h-boron nitride in P6₃/mmc, Si dopant on a B site neighboring a Be dopant on a B site, at the measured lattice, charge +1, spin 1/2, about C1 symmetry, nucleus: B with 3 N at 1.42 to 1.46 Å, 1.46 Å from the atom with the most spin by DD-PBE0 on HSE06 geometries => ¹¹B isotropic HFCC -19.7 MHz, axial part b of the boron-11 hyperfine tensor (where A∥ = a + 2b) 3.15 MHz, boron-11 quadrupole coupling constant (QCC) 3.72 MHz, integrated spin magnetization in the atom's Voronoi volume -0.014 electrons